## Hf₂ZrB₆ (hafnium zirconium boride) (P6/mmm)
DFT-r2SCAN results
shear modulus: 249 GPa
Young's modulus: 561 GPa
Poisson ratio: 0.13
density: 9.45 g/cm³
hydrostatic bulk modulus: 251 GPa
universal anisotropy index: 0.14

## TaFeCoIn intermetallic (F4̄3m)
DFT-r2SCAN results
net moment: 0.00 μB/atom

## HfPt₆Sn intermetallic (P4/mmm)
DFT-r2SCAN results
mean Bader charge (Hf): 2.02 e
mean Bader charge (Pt): -0.53 e
mean Bader charge (Sn): 1.19 e

## Ta₃C₂ (tantalum carbide) (R3̄m)
DFT-r2SCAN results
absorption of a small sphere in water (400 to 700 nm): 14 μm²/μm³
absorption of a small sphere in water (700 to 1350 nm): 5.6 μm²/μm³

## Ta₂V₃Mo intermetallic (R3̄m)
DFT-r2SCAN results
calculated band gap with spin-orbit coupling: 0.00 eV

## Hf₂CoIr intermetallic (P4/mmm)
DFT-r2SCAN results
states at Fermi level with spin-orbit coupling: 0.49 per eV per atom
cohesive energy with spin-orbit coupling: 6.48 eV/atom

## TlN₂H₆Cl (C2/c)
DFT-HSE06 results
calculated band gap: 4.38 eV

## MoIr₅Ga₄ intermetallic (P4/mmm)
DFT-r2SCAN results
shear modulus: 98.6 GPa
Young's modulus: 263 GPa
Poisson ratio: 0.33
density: 15.8 g/cm³
hydrostatic bulk modulus: 261 GPa
universal anisotropy index: 0.64

## Y₂GaGe (yttrium gallium germanide) (Amm2)
DFT-r2SCAN results
elastic constant (C44): 52.4 GPa
elastic constant (C55): 48.6 GPa
elastic constant (C66): 86.4 GPa

## AgGa₆Al₅ intermetallic (C2/m)
DFT-r2SCAN results
unscreened plasma energy of free electrons: 8.22 eV
least unscreened plasma energy over polarisations: 6.59 eV
lowest plasmon: 14.11 eV
plasmonic quality −ε1/ε2 at 633 nm: 0.86
sunlight absorbed by an opaque piece: 16 %
daylight through a 10 nm film: 8 %

## caesium tellurite (Cs₂TeO₃) (P321)
r2SCAN+rVV10 results
energy of formation: -1.67 eV/atom

## Cu₅SiSb (P4/mmm)
DFT-r2SCAN results
bulk modulus: 124 GPa

## HgCo₂Cl₆ (mercury cobalt chloride) (C2/c)
r2SCAN+U+rVV10 results
mean spins with what they induce (Co): 3 μB

## ZnSrAsF (P4/nmm)
DFT-r2SCAN results
mean Bader basin volume (Sr): 17.5 Å³
mean Bader basin volume (Zn): 14.4 Å³
mean Bader basin volume (As): 30.5 Å³
mean Bader basin volume (F): 14.2 Å³

## Ca₃Pd₇Ge₄ (calcium palladium germanide) (C2/m)
DFT-r2SCAN results
resistivity times mean free path along worst axis: 28.1 ×10⁻¹⁶ Ω m²

## Pd5PtAl6 (Immm)
DFT-r2SCAN results
states at the Fermi level per eV per atom of its element (Pd 4d): 0.20
states at the Fermi level per eV per atom of its element (Pt 5d): 0.26
states at the Fermi level per eV per atom of its element (Al 3p): 0.29

## Li4MnSi2O7 (Cc)
r2SCAN+U results
electrons per atom (filled shells, Mn 3d): 5.2
band centre from the valence band top (filled shells, Mn 3d): -1.88 eV
electrons per atom (filled shells, Si 3p): 0.9
band centre from the valence band top (filled shells, Si 3p): -4.77 eV
electrons per atom (filled shells, O 2p): 5.3
band centre from the valence band top (filled shells, O 2p): -3.19 eV

## MnAuZn₃ intermetallic (Cmcm)
DFT-r2SCAN results
nearest neighbours (Zn–Zn): 2.64 Å
nearest neighbours (Au–Zn): 2.72 Å
nearest neighbours (Mn–Zn): 2.72 Å

## K₂AgNpCl₈ (potassium silver neptunium chloride) (P2/m)
r2SCAN+U results
volume: 31.2 Å³/atom

## C14H8N2 (P21/c)
r2SCAN with spin–orbit coupling results
r2SCAN gap with the coupling: 2.31 eV

## TiCu₉In₂ intermetallic (R3̄m)
DFT-r2SCAN results
states at the Fermi level: 0.45 per eV per atom

## Fe₂La₂B₂C (C2/m)
DFT-r2SCAN results
field gradient Vzz (La): -7.93 ×10²¹ V/m²
field gradient's asymmetry (La): 0.47
quadrupole coupling size (La): 39.5 MHz
highest NQR line (La): 8.27 MHz
field gradient Vzz (Fe): 3.05 ×10²¹ V/m²
field gradient's asymmetry (Fe): 0.68

## Sc4Te3Se (Cmmm)
DFT-r2SCAN results
shear modulus: 33.1 GPa
Young's modulus: 86.0 GPa
Poisson ratio: 0.30
density: 5.49 g/cm³
hydrostatic bulk modulus: 70.9 GPa
universal anisotropy index: 1.9

## Ag₄Au₅Ga intermetallic (P1̄)
DFT-r2SCAN results
volume: 17.2 Å³/atom

## Ca₆ZrS₈ (calcium zirconium sulfide) (Fm3̄m)
DFT-r2SCAN results
mean Bader basin volume (Ca): 13.3 Å³
mean Bader basin volume (Zr): 12.5 Å³
mean Bader basin volume (S): 33.3 Å³

## CrO3 (Pnma)
r2SCAN+rVV10 results
bulk over shear modulus: 1.38
longitudinal sound speed: 3.52 km/s
transverse sound speed: 2.14 km/s
mean sound speed: 2.36 km/s
Debye temperature: 295 K
minimum lattice thermal conductivity: 0.76 W/(m K)

## Rb₃Ba₂PaS₆ (rubidium barium protactinium sulfide) (C2/m)
r2SCAN+rVV10 results
field gradient Vzz (Ba): 8.15 ×10²¹ V/m²
field gradient's asymmetry (Ba): 0.04
quadrupole coupling size (Ba): 46.5 MHz
highest NQR line (Ba): 23.3 MHz
field gradient Vzz (Pa): 3.56 ×10²¹ V/m²
field gradient's asymmetry (Pa): 0.37

## Na₂MnIr₂S₆ (sodium manganese iridium sulfide) (C2/m)
DFT-r2SCAN results
field gradient Vzz (Na): -0.25 ×10²¹ V/m²
field gradient's asymmetry (Na): 0.29
quadrupole coupling size (Na): 0.625 MHz
highest NQR line (Na): 0.317 MHz
field gradient Vzz (Mn): 2.17 ×10²¹ V/m²
field gradient's asymmetry (Mn): 0.86

## Cd₂Cs₃Br₂Cl₅ (I4/mmm)
DFT-HSE06 results
calculated band gap: 3.60 eV

## Cs₅OCl₂F (Cmc2₁)
r2SCAN+rVV10 results
field gradient Vzz (O): -1.22 ×10²¹ V/m²
field gradient's asymmetry (O): 0.23
quadrupole coupling size (O): 0.756 MHz
highest NQR line (O): 0.225 MHz
field gradient Vzz (F): 0.76 ×10²¹ V/m²
field gradient's asymmetry (F): 0.05

## Ca₃AgGa₃Si₂ (calcium silver gallium silicide) (P6̄2m)
DFT-r2SCAN results
mean Bader charge (Ca): 1.34 e
mean Bader charge (Ag): -0.83 e
mean Bader charge (Ga): -0.20 e
mean Bader charge (Si): -1.30 e

## Ti₃Au₄Al intermetallic (I4/mmm)
DFT-r2SCAN results
net spin moment (with spin-orbit coupling): 2.12 μB per formula unit